Simulation summary

At the PBEsol+DMFT level, PtMn (P4/mmm) ((110) in-plane biaxial strain of +2.25%, no out-of-plane cell relaxation) shows a largest lasting moment of a d shell in the paramagnet of 4.014 μB and a largest instantaneous moment of a d shell of 4.107 μB.

At the PBEsol+DMFT level, NbCoGa2 (P4/mmm) (-1% [100] uniaxial strain) shows a largest lasting moment of a d shell in the paramagnet of 0.319 μB, a largest instantaneous moment of a d shell of 1.708 μB and a mass enhancement of the quasiparticles of 1.503.

According to PBEsol+DMFT, V5Ni (Cmmm) has a largest lasting moment of a d shell in the paramagnet of 0.297 μB, a largest instantaneous moment of a d shell of 1.938 μB and a mass enhancement of the quasiparticles of 1.333.

At the PBEsol+DMFT level, MgNiO2 (Pmmm) shows a largest lasting moment of a d shell in the paramagnet of 1.874 μB and a largest instantaneous moment of a d shell of 1.905 μB.